Computed values

We ran PBEsol on Y2TaNbO8 in C2 and found that its calculated largest energy gap near the Fermi level is 3.625 eV and its calculated E_LUMO − E_HOMO is 3.625 eV.
We ran PBE+D3 on the (010) face of Ca2PbO4 (dicalcium lead tetraoxide) in Pbam, No. 55 (14.9-Å-thick slab) (remark: doubtful: it includes the strain energy of another functional's geometry) and found that its E_surf is 1.36 J/m².
When Sn2Ge2TeSe3 in Cm, No. 8 is calculated with PBE (remark: doubtful: the cell and its end members may not have kept one structure), the excess enthalpy over a mechanical mixture of Cm SnGeTe2 and Cm SnGeSe2 is 2.765 meV per atom.
We ran PBEsol on the (10-11) face of OsPt4 in R-3m, No. 166 (7.1-Å-thick slab) and found that its average DOS within approximately ±0.2 eV of the Fermi level is 1.329 states/eV per atom.
When TiSnS4 in P-3m1, No. 164 (biaxially strained by -1.2% in the (0001) plane) is calculated with PBE+D3(BJ), the lattice parameter along the a axis is 3.488 Å and the c is 11.41 Å.
When the (10-11) face of NiAl4 in R-3m, No. 166 (7.3-Å-thick slab) is calculated with PBE, the average DOS within approximately ±0.2 eV of the Fermi level is 0.467 states/eV per atom.
When a neutral missing germanium atom (v_Ge) in Li2GeTeO6 in R3, No. 146 (40 atoms per supercell, pure elements as reference) is calculated with PBE, the defect formation enthalpy ΔHf is 10.52 eV.
We ran PBEsol on a (010) film of KO3Cl (about 11 Å thick, with Se for the outermost O) and found that its ionization energy is 5.93 eV.
We ran rigid-ion Morse (force field) on MgZnSiGeO6 in R3, No. 146 and found that its cell volume per atom is 9.5 Å3/atom.
When the (010) face of Ta2O5 (ditantalum pentoxide) in Cmmm, No. 65 (19.5-Å-thick slab) is calculated with PBEsol, the electron affinity (EA) is 4.79 eV. As measured, Ta2O5 (phase not stated) has an electron affinity of 3.3 eV.
We ran PBE on a manganese atom occupying a silicon lattice site (Mn_Si) (next to 4 Ge) in Ge2Si in C2/m, No. 12 (doped with 12.5% manganese) and found that its net magnetic moment of the simulation cell (spin only) is 3 μ_B and its max. atomic spin moment ms is 3.148 μ_B.
We ran HSE06 on ordered SnSe0.875S0.125 in Cm, No. 8 and found that its calculated Eg is 1.04 eV.